* ScBSe3 (I-4m2), Si substituting for B, under -1.5% of biaxial strain in the (001) plane (on the ordered crystal's own axes), 1 in 5: SevenNet-0 (machine-learned potential) ΔE_sub -1.18 eV